IGZO [P2/m], V_O–Si_Ga pair, cation-ordered supercell, global-minimum configuration found per charge state
functional: HSE
remark: the pair may not be bound; not checked against measurements
lowest principal value of the defect elastic dipole, q = +3, Fermi energy at the valence-band maximum (expansion positive): -4.6 eV
middle eigenvalue of the elastic dipole tensor, charge state +3, E_F at the valence band maximum (positive for lattice expansion): 5.0 eV
maximum principal elastic dipole, charge +3, E_F − E_VBM = 0 (positive for expansion): 18.2 eV

monoclinic hafnium oxide, F_O, most stable geometry for each charge state
functional: r²SCAN
remark: not checked against measurements
lowest principal value of the defect elastic dipole, q = +1, Fermi energy at the valence-band maximum (expansion positive): -3.2 eV
middle eigenvalue of the elastic dipole tensor, charge state +1, E_F at the valence band maximum (positive for lattice expansion): 1.1 eV
maximum principal elastic dipole, charge +1, E_F − E_VBM = 0 (positive for expansion): 2.9 eV

zinc-blende silicon carbide, H_i–O_C pair, most stable geometry for each charge state
functional: DD-r²SCAN
remark: the pair may not be bound; not checked against measurements
lowest principal value of the defect elastic dipole, q = +3, Fermi energy at the valence-band maximum (expansion positive): -3.2 eV
middle eigenvalue of the elastic dipole tensor, charge state +3, E_F at the valence band maximum (positive for lattice expansion): 3.0 eV
maximum principal elastic dipole, charge +3, E_F − E_VBM = 0 (positive for expansion): 4.7 eV

zircon (ZrSiO4), H_i–F_O pair, most stable geometry for each charge state
functional: HSE
remark: not checked against measurements
lowest principal elastic dipole moment at charge 0 (positive sign: defect expands the lattice): -1.1 eV
middle principal value of the elastic dipole tensor P_ij at q = 0 (positive = expands the crystal): 2.6 eV
largest principal value of the elastic dipole tensor in charge state 0 (positive for lattice expansion): 10.6 eV